Computed values

At the ωB97M-V with measured sublimation enthalpies level, the nickel film growth reaction Ni(CH2CHCH2)2(g) + 12 H2O2(g) → Ni(s) + 6 CO2(g) + 5 H2(g) + 12 H2O(g) (remark: this method missed its lab check) shows an enthalpy of reaction at 298 K of -39.61 eV.

At the HSE06 on r2SCAN geometries level, a Zn atom (neighbours O at 1.87, 1.99, 2.02 and 2.03 Å; nearest metal Zn at 2.95 Å; 4.84 Å from the defect) at an O vacancy with one H 3.1 Å away (charge 0; as H on metal; the missing O was bonded to 2 Ga and 1 Zn; the metals nearest to the vacant site are In at 1.9 Å, Zn at 2.2 Å, Ga at 2.7 Å, In at 3.0 Å and Ga at 3.1 Å) in amorphous multicomponent oxide with In, Ga and Zn cations in a mole ratio of 1:1:2 (remark: not checked against measurements; a learned potential made the glass; it may ionize in a larger cell; the isotropic part lacks core polarization; this form is never the stable one in HSE06) shows an a_iso(⁶⁷Zn) of 15.3 MHz, a principal ⁶⁷Zn hyperfine coupling constant of smallest magnitude of 14.1 MHz, a ⁶⁷Zn hyperfine coupling Ayy (intermediate-magnitude principal value) of 14.6 MHz and a ⁶⁷Zn hyperfine principal value (largest in magnitude) of 17.3 MHz.

According to LAK on r2SCAN geometries, a Ga atom (bonded to 4 O; 2.90 Å from the defect) at an O vacancy with one H 2.9 Å away (charge -1; as H on metal; the missing O was bonded to 1 In and 2 Ga; the metals nearest to the vacant site are Ga at 1.4 Å, Ga at 1.6 Å, In at 2.2 Å, Ga at 2.8 Å and Ga at 3.5 Å) in amorphous multicomponent oxide with In, Ga and Zn cations in a mole ratio of 2:3:1 (remark: such values missed their lab check; a learned potential made the glass; metals trap two of the electrons, and in HSE06 such forms are almost never as stable as charge +1) has a nuclear quadrupole coupling constant C_Q of ⁷¹Ga of -17.8 MHz.

According to LAK on r2SCAN geometries, a Zn atom (bonded to 4 O; 3.98 Å from the defect) at an O vacancy (charge 0; the missing O was bonded to 2 Ga and 1 Zn; nearest metals Ga at 1.6 Å, Ga at 1.8 Å, Zn at 2.5 Å, Zn at 3.0 Å and Zn at 3.4 Å) in Ga-Zn-O in the amorphous phase (Ga:Zn at. ratio 1:5) (remark: such values missed their lab check; a learned potential made the glass; the sign means little, as η is near 1) has a ⁶⁷Zn NQCC (C_Q) of 7.9 MHz.

According to DFT-HSE06, the Cu_{i}-Y_{Hf} complex in monoclinic hafnium dioxide (charge +1, spin 1/2, about C1 symmetry, nucleus: O with 1 Cu at 1.91 Å and 3 Hf at 2.13 to 2.19 Å, 1.91 Å from the atom with the most spin) has a ¹⁷O hyperfine coupling (Axx + Ayy + Azz)/3 of -33.1 MHz, a uniaxial hyperfine constant b of the oxygen-17 nucleus (A∥ = a + 2b) of -16.8 MHz, a ¹⁷O quadrupole coupling constant of -3.16 MHz, an EFG asymmetry (Vxx − Vyy)/Vzz of 0.53, a net unpaired spin inside the atomic Voronoi polyhedron of 0.091 electrons and an atomic s spin population ρs (PAW sphere) of 0.004 electrons.

At the transition-state theory on HSE06-D3(BJ)//r2SCAN+rVV10 level, the reaction BCl* → B* + Cl* (decomposition of an adsorbed fragment; the group's Cl moves to a surface Ge atom that is two bonds from its site) bridging the two atoms of one dimer (Ge and Ge) on Ge(001)-(2×1) with no spectator adsorbates around the reaction site (cell cross-section 2.56 nm² parallel to the surface) (remark: r2SCAN+rVV10 missed its lab check on barriers) shows a log10 k (k in s⁻¹) at 300 °C of 2.0, a log10 k (k in s⁻¹) at 400 °C of 3.6 and a log10 k (k in s⁻¹) at 500 °C of 4.8.

At the DFT-r2SCAN level, an Ag_{Al} center in platinum dialuminide (Fm-3m, no. 225) (remark: not checked against measurements) shows an Ag impurity formation energy, referenced to bulk Ag and bulk Al of 1.74 eV.

At the harmonic transition-state theory on r2SCAN+rVV10//rev-vdW-DF2 level, SiHCl3* → SiCl3* + H* over Si-terminated tetragonal MoSi2(112) in the presence of 8.1 CO per nm² (1.24 nm² of surface per periodic cell) (remark: the same calculation in rev-vdW-DF2 missed its lab check on clean surfaces' barriers; the layer has a lower arrangement that the search missed; the surface itself rearranges; counts from the reactant's rearranged layer; the top may be too high, as its layer is in a higher form than the reactant's; may include a further rebuilding of the surface; any barrier to entering the layer is left out; only an estimate, as no saddle converged; may be too fast, as any rise to the separated fragments isn't counted) shows a log10 of the reactive sticking coefficient at 300 °C, neglecting site blocking by the layer of -7.5.

According to ωB97M-V/SMD//B3LYP-D4, the intermediate in the aqueous oxidation of the Si-As bond of SiH2(OH)-AsH2 (a cluster model of arsenic-doped silicon) by H2SO5 (3 further explicit waters, etchant at 1 mol/L, its parts already together, multistep oxidation; at this point: with the bond whole after the oxidant has split) has a WBI(Si–As_leaving) of 0.77, a partial charge on the central Si from IAO population analysis of 1.06 e and a q_IAO(leaving As) of 0.90 e.

At the ωB97M-V//ωB97X-D3(BJ) level, the gas-phase dissociation SiCl3(hmds)⁻ → SiCl3 + hmds⁻ (hmds: bis(trimethylsilyl)amido) (remark: not checked against measurements) shows a dissociation energy D_0 of 2.68 eV.

According to ωB97M-V/SMD//B3LYP-D4, the second transition state in the aqueous cleavage of the Ge-H bond of Ge(SiH3)3-H (a cluster model of SiGe) by OH⁻ with N(CH3)4⁺ (3 further explicit waters, etchant at 1 mol/L, its parts already together, direct path with no adduct; at this point: H transfer) has a partial charge on the central Ge from IAO population analysis of 0.30 e and a q_IAO(leaving H) of -0.51 e.

At the DFT-HSE06 level, As on Si's site next to Ga on Si's site in alpha-quartz SiO2 (P3221) (charge -1, spin 1/2, about C1 symmetry, nucleus: O with 1 Si at 1.62 Å and 1 As at 1.88 Å, 1.88 Å from the atom with the most spin) (remark: this charge is never the stable one) shows a smallest-magnitude principal value of the ¹⁷O hyperfine tensor of -53.3 MHz, an oxygen-17 hyperfine interaction tensor eigenvalue with the middle absolute value of -53.6 MHz, a ¹⁷O HFC principal value Aii (greatest in magnitude) of -185 MHz and a core spin-polarisation contribution to A_iso(¹⁷O) of 35.9 MHz.

According to r2SCAN ΔSCF on r2SCAN+rVV10 geometries, a C atom (in C12H10Co2O6; bonded to O and Co; one of 3 alike) of reacted dicobalt hexacarbonyl tert-butylacetylene (rearranged) on bare AlN(10-10) (coverage 0.59 per nm²) (remark: its lab check passed, but had no case like this; other products may be lower; less sure, as electrons probably drifted into a level that the hole pulls down) has an EB(C 1s) (adsorbate-free surface E_vac = 0, calibrated to one experimental line) of 292.24 eV.

According to HSE06 on r2SCAN geometries, Hg-doped GaAs (F-43m, 6.9×10²⁰ cm⁻³, 3.12% of Ga sites substituted) (non-SOC calculation, ordered array of neutral impurities, host at its undoped r2SCAN lattice constants) (remark: not checked against measurements) has a ratio of doped to pristine band group velocity at the Fermi level, with supercell folding corrected for of 0.99, a retained spectral weight (unfolded band, Fermi surface) of 80 %, a mercury admixture in the band at the Fermi energy of 5.4 % and a replaced-atom character of the undoped band at the Fermi surface of 0.9 %.

At the ωB97M-V with measured sublimation enthalpies and rev-vdW-DF2's formation energy of the solid level, the reaction Cu(hfac)(cod)(g) + 3 Al(C2H5)3(g) → CuAl2(s) + Al(C2H5)2(hfac)(g) + cod(g) + 7 C2H4(g) + 7/2 H2(g) (cod: 1,5-cyclooctadiene, hfac: hexafluoroacetylacetonate) (remark: this method missed its lab check) shows an enthalpy of reaction at 298 K of 3.35 eV.

According to LAK on r2SCAN geometries, an O atom (neighbours In at 2.04 Å (which has 3 O), In at 2.07 Å (6 O), In at 2.17 Å (6 O); 4.67 Å from the defect) at an O vacancy holding one H (charge 0; as H on metal; the missing O was bonded to 4 In; nearest metals In at 1.8 Å, In at 2.4 Å, In at 2.7 Å, In at 2.7 Å and Zn at 3.4 Å) in In-Zn-O in the amorphous phase (In:Zn at. ratio 5:1) (remark: not checked against measurements; a learned potential made the glass; it may ionize in a larger cell; this form is never the stable one in HSE06) has an isotropic ¹⁷O hyperfine constant a_iso of -33.0 MHz, a smallest-magnitude principal value of the ¹⁷O hyperfine tensor of -21.6 MHz, a ¹⁷O HFC tensor principal value of intermediate magnitude of -21.8 MHz and a largest-magnitude principal component of the oxygen-17 hyperfine interaction of -55.6 MHz.

According to B3LYP-D4/C-PCM, intermediate no. 3 in the aqueous reaction of the OH⁻ anion that cleaves the Si-N bond of Si(NH2)2(OH)-NHSiH3, a silicon-nitride cluster model (4 further explicit waters, etchant at 1 mol/L, associative path; at this point: adduct) has an internuclear distance of the scissile Si–N bond to the leaving group of 2.031 angstrom.

At the r2SCAN ΔSCF level, S on P's site next to interstitial H in zinc-blende GaP (F-43m) (charge 0, atom: P with 4 Ga at 2.33 to 2.37 Å, 2.8 Å from the defect) (remark: such values missed their lab check, which had only other elements; one k-point can split like atoms by about 0.3 eV) shows a ΔBE(P 2p) vs. defect-free bulk of -0.15 eV, a P 2p BE shift due to initial-state effects, relative to the perfect lattice of -0.15 eV and a final-state relaxation contribution to the P 2p BE shift from the perfect-lattice value of 0.00 eV.

According to optB86b-vdW, the ZrSSe-on-HfSe2 bilayer, AbC BcA stacked, with the ZrSSe layer ordered Se-Zr-S upward (stacking written from the bottom layer up, anion sites capitalized, lattice mismatch fully accommodated by strain) (remark: not checked against measurements; sensitive to the choice of valence shells) has a ΔE_stack vs. AbC AbC of 32.98 meV per unit cell and a spacing of the atomic planes bounding the van der Waals gap of 3.184 angstrom.

According to ωB97M-V/SMD//B3LYP-D4, the third transition state in the aqueous cleavage of the Si-O bond of SiF3-OSn(OH)3 (a cluster model of a silicate of Sn) by F⁻ (3 further explicit waters, etchant at 1 mol/L, associative path; at this point: Si-O forms) has a WBI(Si–O_leaving) of 0.61, a partial charge on the central Si from IAO population analysis of 2.05 e, a q_IAO(leaving O) of -0.84 e and a Wiberg bond order of the Si–O bond being formed of 0.06.

According to r2SCAN+rVV10, Nb-substituted perovskite KTaO3 (6 Nb on Ta sites per 8 formula units) (a single stress-free quasirandom cell with Cm symmetry, pseudocubic lattice constants a ≤ b ≤ c) (remark: not checked against measurements; one mode may be slightly unstable; includes local shifts around the defects) has a site-averaged Ta polar displacement δa of 0.065 angstrom, a mean polar displacement Δ_Ta along b of 0.065 angstrom and a mean Ta polar displacement along the c axis of 0.050 angstrom.

According to HSE06 (relaxed in HSE06), interstitial F in amorphous In-Ga-Zn oxide (In:Ga:Zn = 1:3:6) (mean over sites) (remark: a learned potential made the glass; not checked against measurements; a lower hop is often missed; one hop doesn't show how mobile it is) has a lowest Em for one F hop, q = -1 of 0.83 eV.

According to harmonic transition-state theory on RPBE//rev-vdW-DF2, dissociation of adsorbed AlH2(acac) into AlH(acac)* and H* on Mo(110) (acac: acetylacetonate) has a log10 of the forward rate constant in s⁻¹ at 200 °C of 12.9, a log10 of the forward rate constant in s⁻¹ at 300 °C of 13.0, a log10 of the forward rate constant in s⁻¹ at 400 °C of 13.0, a log10 kb (s⁻¹ per site, unit coverages) at 300 °C of 11.0 and a log10 of the probability of reaction per surface impingement from the gas at 300 °C of 0.0.

At the DFT-HSE06 level, H interstitial (H_i) near the interface, o-Hf0.5Zr0.5O2(100) on a-Al2O3 (0.1 Å into the amorphous Al2O3 from interface 1, bonded to 1 O at charge +1, bonded to 2 Al at charge -1, Fermi level at the VBM of orthorhombic Hf0.5Zr0.5O2, against H2 molecules) (remark: one site in one model; not checked against measurements) shows a defect formation energy in charge state +1 of -3.14 eV.

According to r2SCAN on r2SCAN+rVV10 geometries, a Pca2_1 Hf0.5Zr0.5O2 (001) slab in vacuum (6 cation layers) (polar axis c, Hf and Zr in alternate planes, 1×2 cell, with 2 × (OH⁻ added on the positive face and H⁺ added on the negative face), doped with 1 Ta for Hf and 1 N for O per 53 Å² cell, dopants in the outermost cation layer at the polarization's negative face) (remark: not checked against measurements) has a solution energy for uptake of monoclinic TaON and release of monoclinic HfO2 of -0.670 eV per Ta.

At the CCSD(T)//ωB97X-D3(BJ) level, the protolytic elimination of HBr from Ti(NH2)Br3 + NH3 to form Ti(NH2)2Br2 in the gas phase (remark: the same calculation in ωB97M-V missed its lab check on activation energies; the saddle lies below the separated products; its basis overbinds saddles with such heavy atoms, so the barrier is probably too low) shows an enthalpy of activation at 298 K (singlet pathway, from separated reactants) of 55.0 kJ/mol.

According to HISS, the As-on-Si substitutional center near the interface of SiO2 with the polar basal planes of 4H-SiC (2.5 Å into the amorphous SiO2 from interface 2, the C face, (000-1), of 4H-SiC against SiO2, at a site bonded to 1 C + 3 O, Fermi level at the VBM of 4H-SiC, against grey As and Si) (remark: one site in one model; not checked against measurements) has a defect formation energy in charge state 0 of 5.71 eV and a defect formation energy in charge state -1 of 8.40 eV.

According to DFT-HSE06, O vacancy with 2 added F atoms near the monoclinic HfO2(001)/amorphous SiO2 interface (0.7 Å from interface 1 in m-HfO2) (remark: one site in one model; not checked against measurements) has a passivation reaction energy (negative if exothermic) exchanging atoms with F2 molecules (Fermi level at mid-gap of monoclinic HfO2) of -7.70 eV and a passivation reaction energy (negative if exothermic) from 2 HF, releasing H2 (Fermi level at mid-gap of monoclinic HfO2) of -1.89 eV.

At the DFT-r2SCAN level, amorphous MgSiO3 with one added Rh atom (charge state q = +3, lowest-energy site per supercell, averaged over supercells) (remark: a learned potential made the glass) shows an atoms-in-molecules (AIM) charge on Rh of 1.40 e and a total spin magnetic moment of 0.0 μ_B.

According to r2SCAN with a full core hole, an O atom (neighbours In at 2.07 Å (which has 4 O), Zn at 2.08 Å (4 O), In at 2.16 Å (6 O), In at 2.21 Å (6 O)) in amorphous multicomponent oxide with In, Ga and Zn cations in a mole ratio of 3:1:1 (quenched structure 7, no defects, broadening of 1 eV, energy axis shifted so the ZnO peak matches experiment) (remark: not checked against measurements; a learned potential made the glass) has an O K-edge σ_abs at peak 1 of 2 of 1.08 Mb and an O K-edge absorption cross section at the 2nd of 2 peaks of 0.67 Mb.

According to DFT (LDA), polar orthorhombic (Pca21) ZrO2 with Ge on 3.12% of the cation sites and Sn on 3.12% of the cation sites (stress-free, one quasi-random Zr30GeSnO64 cell, single domain, axis 1 the long one and 3 along the polarization as counted from fluorite) (remark: not checked against measurements) has an elastic constant C11 of 362 GPa, an elastic constant C22 of 383 GPa, an elastic constant C33 of 373 GPa, an elastic constant C23 of 130 GPa, an elastic constant C13 of 114 GPa and an elastic constant C12 of 146 GPa.

At the DD-RSH-CAM level, Mn on Al's site in YAl3N4 (Cm) (an ordered alloy, on the 2a site with 4 N neighbours at a mean 1.95 Å) shows a distance between Mn and its nearest neighbor N in the -1 charge state of 2.09 angstrom and a displacement of Mn from the lattice site in charge state -1 of 0.05 angstrom.